Calculated properties

amorphous Ga-Zn-O with Ga:Zn = 5:1, Zn atom (bonded to 4 O; to 5 O without the defect; 2.43 Å from the defect) at interstitial H (charge +1; as a hydroxyl; nearest metals Ga at 2.3 Å, Ga at 2.4 Å, Zn at 2.4 Å, Ga at 2.7 Å and Ga at 2.8 Å) | LAK on r²SCAN geometries (remark: such values missed their lab check; a learned potential made the glass) | quadrupole coupling C_Q of ⁶⁷Zn: -21.0 MHz
amorphous InGaZnO4 with a low mass density of 5.24 g cm⁻³, Zn atom (bonded to 3 O; 3.05 Å from the defect) at an O vacancy (charge +2; the missing O was bonded to 1 Ga and 2 Zn; nearest metals Zn at 2.1 Å, Zn at 3.1 Å, Zn at 3.3 Å, Zn at 3.4 Å and In at 3.4 Å) | HSE06 on r²SCAN geometries (remark: such values missed their lab check; a learned potential made the glass; includes a lasting rearrangement of the glass) | quadrupole coupling C_Q of ⁶⁷Zn: -54.2 MHz